Computed values

Formula & Space group & System & Method & Remark & Result & measured \\
\hline
IrCuAl2 & - & (110) film, about 8 Å thick, with Pt for the outermost Al & DFT (PBE) & - & work function φ 5.10 eV & - \\
ZrMo$_{3}$Te$_{8}$ & #6 & Br$_\text{Te}$ center (site 3 of 8), sublattice concentration 1/16 & rVV10 & - & density of states within about 0.4 eV of the Fermi energy 0.591 states/eV per atom & - \\
PbSiGe$_{2}$ & #8 & - & DFT (PBEsol) & - & formation energy 0.20 eV per atom & - \\
Hf$_{4}$Se$_{4}$Te$_{3}$S & #156 & - & PBE+D3(BJ) & - & density of states within about 0.4 eV of the Fermi energy 0.188 states/eV per atom & - \\
Sc$_{4}$O$_{3}$S$_{3}$ & #155 & - & HSE06 hybrid DFT & - & calculated band gap E$_{g}$ 2.48 eV & - \\
B$_{6}$P$_{5}$N & #8 & V$_\text{P}^{0}$ center (site 3 of 3), 36 atoms per supercell & r2SCAN meta-GGA & - & average outward relaxation of the first-neighbor shell around the defect 0.058 Å; maximum host-atom displacement 0.200 Å & - \\
SnSb2Se2Te2 & R3m & sheet, 1 layer & rVV10 & doubtful & electron affinity χ 4.54 eV & - \\
Sc$_{5}$GaN$_{6}$ (100) & #12 & 20.3 Å thick film & DFT (PBE) & - & electron affinity χ 3.31 eV & - \\
LaLu$_{5}$Al$_{2}$O$_{12}$ & #8 & - & DFT (PBE) & - & electron effective mass m* 0.39 mₑ & - \\
Nb2GeS & Imm2 & (010) surface, 3.5 Å film & DFT (PBEsol) & - & work function φ 4.66 eV & - \\
Pb3CdS4 & R-3m & (11-20) surface, 4.2 Å film & DFT (PBE) & - & surface formation energy 0.14 J m⁻² & - \\
Li$_{3}$Sb (lithium antimonide) & #225 & (110) surface, 4.6 Å thick film & DFT (PBEsol) & - & electron affinity χ 2.95 eV & Li3Sb (hexagonal, P63/mmc): electron affinity 2.9 eV (n-type) \\
zinc-blende AlAs & F-43m & (110) surface, 18.1 Å film & PBE+D3 & doubtful: it includes the strain energy of another functional's geometry & surface formation energy 0.91 J m⁻² & - \\
NaLiTaNbO$_{6}$ & #146 & - & r2SCAN meta-GGA & doubtful: it includes the strain energy of another functional's geometry & formation energy referenced to the R3 phases of NaLiNb$_{2}$O$_{6}$ and NaLiTa$_{2}$O$_{6}$ 1.302 meV per atom & - \\
Ga$_{4}$TeSe$_{3}$ & #156 & As$_\text{Se}$ center (site 2 of 3), As doping level: 8.33% & PBE+D3(BJ) & - & unit-cell parameter a 3.863 Å; ⟨d$_{NN}$⟩ (dopant site, 3-fold coordination) 2.434 Å; relative change in volume per atom -0.413 % & - \\
La2SO6 & C2/c & (001) surface, 8.1 Å film & DFT-LDA & - & E$_{vac}$ − E$_{VBM}$ 5.21 eV & - \\
Ge$_{2}$Si$_{3}$ & #12 & Ga$_\text{Si}$ center (next to 4 Ge), sublattice concentration 1/18 & DFT (PBEsol) & - & calculated gap between the highest occupied and lowest unoccupied levels 0.000 eV & - \\
HfZr7N8 & C2/m & - & r2SCAN meta-GGA & - & density of states within about 0.4 eV of the Fermi energy 0.302 states/eV per atom & - \\
OsRuB4 & Pmm2 & - & DFT (PBEsol) & - & calculated band gap E$_{g}$ 0.00 eV & - \\
beta-silicon nitride & - & V$_\text{N}^{0}$ center (site 1 of 2), 28 atoms per supercell & DFT (PBE) & - & total spin magnetic moment of the cell 0.999 μB; maximum site-projected spin moment 0.103 μB & - \\
MoP2 & Cmc21 & (010) surface, 16.8 Å film & DFT (PBE) & - & surface formation energy 1.29 J m⁻² & - \\
Pt5Au3 & I4/mmm & - & AM05 & doubtful: it includes the strain energy of another functional's geometry & enthalpy of mixing ΔH$_{mix}$ with respect to pure Fm$\bar{3}$m platinum and Fm$\bar{3}$m gold 59.80 meV per atom & - \\
MgHg$_{4}$Te$_{5}$ & #22 & Ga$_\text{Hg}$ center (site 1 of 2), sublattice concentration 1/12 & r2SCAN meta-GGA & doubtful: it includes the strain energy of another functional's geometry & substitutional energy 0.19 eV & - \\
AgAuTe (100) & #63 & 8.8 Å thick film & PET-OMat-S (machine-learned potential) & - & surface formation energy -0.12 J m⁻² & - \\